A silicon–vacancy defect pair (SiN–VN) in β-silicon nitride (space group P6$_3$/m, No. 176) (+2 charge state, on two nitrogen sites, one coordinated by 3 Si at 1.73 to 1.74 Å and the other by 3 Si at 1.73 Å) was studied in DFT (r2SCAN) (remark: leaves out electrons in basins with no nucleus), where its Bader charge of one Si atom 3.7 Å from the defect center equals 3.05 e, its Bader charge of one N atom 3.8 Å from the defect center equals -2.31 e, its Bader charge of one N atom 4.1 Å from the defect center equals -2.31 e and its Bader charge of one N atom 5.6 Å from the defect center equals -2.34 e.

Within r2SCAN on r2SCAN+rVV10 geometries, a surface Si atom (bonded to 4 Ni and Si, and to F of the adsorbate; 0.1 Å above the adsorbate-free surface's top heavy atom; one of 2 alike) beside reacted XeF2 (split into Xe (on Ni) and 2 × F (on Si)) on bare NiSi(010), in the setting Pnma, whose b is the shortest axis (coverage 0.89 per nm²) (remark: the thin slab distorts; the surface is metastable, as it has a lower form; other products may be lower) is found to have a Si Bader charge (ground state) of 1.05 e and a Bader atomic charge q(Si) in the core-hole final state, hole charge counted of 0.40 e.

Within r2SCAN on r2SCAN+rVV10 geometries, a surface Si atom (bonded to 3 Si, and to Si of the adsorbate; 0.4 Å below the adsorbate-free surface's top heavy atom) beside reacted SiH2I2 (split into H2ISi (on Si) and I (on Si)) on bare Si(100), with buckled dimers (p(2×2)) (coverage 0.85 per nm²) (remark: other products may be lower) is found to have a Si Bader charge (ground state) of 0.10 e and a Bader atomic charge q(Si) in the core-hole final state, hole charge counted of -1.44 e.

Within r2SCAN on r2SCAN+rVV10 geometries, a surface Si atom (bonded to 3 O, and to O of the adsorbate; 1.6 Å below the adsorbate-free surface's top heavy atom) beside reacted Hf(OMe)4 (split into C3H9HfO3 (on O and Si) and CH3O (on Si)) on dried amorphous SiO2, with strained, exposed Si and 1.4 free OH per nm² (coverage 0.69 per nm²) (remark: one small patch, and a learned potential made the glass; the surface is metastable, as it has a lower form; other products may be lower) is found to have a Si Bader charge (ground state) of 3.22 e and a Bader atomic charge q(Si) in the core-hole final state, hole charge counted of 3.42 e.

A Si atom (bonded to 3 Cl and Si, and to O of the surface) of intact adsorbed Si2Cl6 on hydroxylated α-Al$_2$O$_3$(0001) slab carrying 15.3 bridging OH groups per square nanometer of surface (adsorbate coverage of 0.73 per nm²) was studied in r2SCAN on r2SCAN+rVV10 geometries (remark: partly dissociated, with a bond stretched by over 18%; a bond of the surface opens), where its Si Bader charge (ground state) equals 2.37 e, its Bader atomic charge q(Si) in the core-hole final state, hole charge counted equals 1.52 e and its ΔN$_{Bader}$ of the adsorbate (core-hole state minus ground state, overestimates charge transfer) equals 0.29.

Within DFT (r2SCAN), P on Si's site next to a vacancy of C in 4H-SiC (space group P63mc) (4H polytype, charge -1, on the C site with 4 Si at 1.89 Å and the Si site with 4 C at 1.89 to 1.90 Å) (remark: the vacancy's electrons may be shared out unevenly) is found to have a Bader charge of one Si atom 2.0 Å from the defect center of 1.85 e, a C Bader charge averaged over 3 atoms located 2.4 Å from the center of the defect of -2.45 e, a Si Bader charge averaged over 2 atoms located 2.4 Å from the center of the defect of 1.75 e, a Bader charge of one Si atom 3.0 Å from the defect center of 2.72 e, a C Bader charge averaged over 3 atoms located 3.1 Å from the center of the defect of -2.65 e and a Bader charge of one C atom 3.2 Å from the defect center of -2.67 e.

A silicon–silicon defect pair (SiHf–SiHf) in monoclinic hafnium oxide (charge 0, atom: Si with 5 O at 1.72 to 1.91 Å, part of the defect) was studied in DFT (r2SCAN), where its net Bader charge on Si in the ground state equals 3.18 e.

Within r2SCAN on r2SCAN+rVV10 geometries, a surface Si atom (bonded to 3 Si and 3 Ti, and to O and Ru of the adsorbate; 0.3 Å below the adsorbate-free surface's top heavy atom) beside reacted RuO4 (split into O3Ru (on Si and Ti) and O (on Si and Ti)) on clean C54 TiSi$_2$(001) surface (adsorbate coverage of 0.64 per nm²) (remark: the thin slab distorts; the surface is metastable, as it has a lower form; other products may be lower) is found to have a Si Bader charge (ground state) of 0.52 e and a Bader atomic charge q(Si) in the core-hole final state, hole charge counted of -0.42 e.

A Si atom (bonded to 3 C, and to O of the surface) of intact adsorbed SiMe3Cl on amorphous InGaZnO$_4$ bearing 6.9 OH groups per square nanometer (adsorbate coverage of 0.86 per nm²) was studied in r2SCAN on r2SCAN+rVV10 geometries (remark: one small patch, and a learned potential made the glass; the surface is metastable, as it has a lower form; partly dissociated, with a bond stretched by over 18%; at best metastable, as a reacted form is lower), where its Si Bader charge (ground state) equals 2.80 e, its Bader atomic charge q(Si) in the core-hole final state, hole charge counted equals 1.87 e and its ΔN$_{Bader}$ of the adsorbate (core-hole state minus ground state, overestimates charge transfer) equals 0.22.

Within r2SCAN on r2SCAN+rVV10 geometries, a Si atom (in ClHSi; bonded to H and Cl, and to Co and Si of the surface) of reacted SiH2Cl2 (split into ClH2Si (on Co and Si) and Cl (on Co and Si)) on CoSi$_2$(111) (bare, Si-Co-Si termination) (adsorbate coverage of 0.91 per nm²) (remark: other products may be lower) is found to have a Si Bader charge (ground state) of 1.84 e, a Bader atomic charge q(Si) in the core-hole final state, hole charge counted of 0.90 e and a ΔN$_{Bader}$ of the adsorbate (core-hole state minus ground state, overestimates charge transfer) of 1.38.